{"compound": "Si(111) capped by a monolayer of H, one on each topmost Si", "system": "etch step (*Si)3SiF + F(g) → (*Si)2SiF2 + *Si• (F• breaking the Si-Si back bond), in-plane supercell area: 1.15 nm2", "method": "rev-vdW-DF2//r2SCAN+rVV10", "remark": "r2SCAN+rVV10 missed its lab check on barriers; a barrierless path may exist; its electronic state is in doubt; semilocal DFT tends to lower or remove radicals' barriers; the etchant has already bound at the start; the saddle may be that of another motion", "activation barrier (from the start of the path) [eV]": 0.44, "transition-state energy (relative to the separated reactants) [eV]": -3.07}
{"compound": "α-cristobalite SiO2(101) with single silanols (one OH per surface Si) at 4.9 per nm²", "system": "reaction O-Ru(EtCp)* + H2 → O-RuH* + EtCpH (co-reactant's ligand exchange; following O-H* + Ru(EtCp)(dmpd) → O-Ru(EtCp)* + Hdmpd; the grafted Ru is bonded to one O and one OH of the surface; dmpd = 2,4-dimethylpentadienyl), 1.63 nm² simulation cell", "method": "RPBE//r2SCAN+rVV10", "remark": "r2SCAN+rVV10 missed its lab check on barriers; a higher saddle may lie on the way; a lower path may exist; a spin crossing wasn't calculated; the products lie above the transition state; the reference surface relaxed to a lower form; the saddle covers only part of the step", "activation barrier (from the adsorbed state) [eV]": 0.07, "transition-state energy (relative to the separated reactants) [eV]": 0.02, "overall barrier (largest rise from any state to a later one, desorption included) [eV]": 2.44}
{"compound": "β-Si3N4(0001) with Si-H and NH surface densities of 6.0 and 6.0 nm⁻²", "system": "reaction aniline → NHPh* + H* (by N-H scission, opening one of the surface's Si-N bonds), 1.50 nm² periodic slab model", "method": "rev-vdW-DF2//r2SCAN+rVV10", "remark": "r2SCAN+rVV10 missed its lab check on barriers", "activation barrier (from the adsorbed state) [eV]": 1.90, "transition-state energy (relative to the separated reactants) [eV]": 1.30}
{"compound": "Si0.5Ge0.5(100)-(2×1):H (1 H per dimer atom)", "system": "reaction Si-H* + Hf(NMe2)4 → Si-Hf(NMe2)3* + HNMe2 (Hf(NMe2)4 = tetrakis(dimethylamido)hafnium), 1.22 nm² periodic slab model", "method": "rev-vdW-DF2//r2SCAN+rVV10", "remark": "r2SCAN+rVV10 missed its lab check on barriers; a lower path may exist; one random arrangement of the alloy", "activation barrier (from the adsorbed state) [eV]": 0.50, "transition-state energy (relative to the separated reactants) [eV]": -0.13}
{"compound": "hydroxylated monoclinic HfO2(-111), with 2.3 terminal OH and 2.3 bridging OH per nm²", "system": "reaction O-H* + Si(nPr)Cl3 → O-Si(nPr)Cl2* + HCl (first ligand exchange), 1.31 nm² cell", "method": "HSE06-D3(BJ)//r2SCAN+rVV10", "remark": "r2SCAN+rVV10 missed its lab check on barriers; a lower path may exist", "activation barrier (from the start of the path) [eV]": 0.44, "transition-state energy (relative to the separated reactants) [eV]": -0.11, "reverse barrier (from an intermediate) [eV]": 1.98, "overall barrier (largest rise from any state to a later one, desorption included) [eV]": 0.89}